Computed values

With HSE06 ΔSCF on r2SCAN geometries, we obtain for a Ga atom (with a share of the trapped electrons; neighbours O at 1.85, 1.92 and 1.93 Å; nearest metal Ga at 2.42 Å; 3.63 Å from the defect) at interstitial H (charge -1; as a hydroxyl; nearest metals Zn at 2.5 Å, Ga at 2.7 Å, In at 2.9 Å, Ga at 3.3 Å and Ga at 3.6 Å) in low-density a-InGaZnO₄ model with ρ = 5.24 g·cm⁻³ (remark: not checked against measurements; a learned potential made the glass; metals trap two of the electrons, and in HSE06 such forms are almost never as stable as charge +1; includes a lasting rearrangement of the glass; without the cell's charged background, about 0.2 eV higher per unit of positive charge) a ΔBE(Ga 2p) relative to the Ga mean in the defect-free film of -0.23 eV. Calculations on a Ga atom (with a share of the trapped electrons; neighbours O at 1.96, 1.98, 2.01 and 2.16 Å; nearest metal Ga at 2.49 Å; 2.76 Å from the defect) at interstitial H (charge -1; as a hydroxyl; nearest metals Ga at 2.6 Å, Ga at 2.6 Å, Ga at 2.8 Å, Ga at 2.8 Å and Ga at 2.9 Å) in amorphous Ga₂O₃ with HSE06 ΔSCF on r2SCAN geometries (remark: not checked against measurements; a learned potential made the glass; metals trap two of the electrons, and in HSE06 such forms are almost never as stable as charge +1; without the cell's charged background, about 0.2 eV higher per unit of positive charge) yield a ΔBE(Ga 2p) relative to the Ga mean in the defect-free film of -0.46 eV. With HSE06 ΔSCF on r2SCAN geometries, we obtain for a Ga atom (neighbours O at 1.84, 1.86, 1.97 and 2.06 Å; H at 1.66 Å; nearest metal In at 3.20 Å; 1.66 Å from the defect) at an O vacancy holding one H (charge -1; as H on metal; the missing O was bonded to 1 In, 2 Ga and 1 Zn; nearest metals Ga at 1.8 Å, In at 2.0 Å, In at 2.2 Å, Zn at 2.5 Å and In at 3.2 Å) in amorphous multicomponent oxide with In, Ga and Zn cations in a mole ratio of 1:2:1 (remark: not checked against measurements; a learned potential made the glass; the structure isn't a minimum in HSE06; metals trap two of the electrons, and in HSE06 such forms are almost never as stable as charge +1; without the cell's charged background, about 0.2 eV higher per unit of positive charge) a ΔBE(Ga 2p) relative to the Ga mean in the defect-free film of -0.39 eV. Calculations on a Ga atom (neighbours O at 1.88, 1.92, 1.94 and 2.11 Å; H at 1.67 Å; nearest metal In at 3.00 Å; 1.67 Å from the defect) at an O vacancy holding one H (charge -1; as H on metal; the missing O was bonded to 3 In and 1 Ga; nearest metals In at 2.0 Å, Ga at 2.1 Å, In at 2.5 Å, In at 3.3 Å and In at 3.6 Å) in amorphous In-Ga oxide (In:Ga = 3:1) with r2SCAN ΔSCF (remark: not checked against measurements; a learned potential made the glass; it may ionize in a larger cell; metals trap two of the electrons, and in HSE06 such forms are almost never as stable as charge +1; includes a lasting rearrangement of the glass; without the cell's charged background, about 0.2 eV higher per unit of positive charge) yield a ΔBE(Ga 2p) relative to the Ga mean in the defect-free film of 0.16 eV.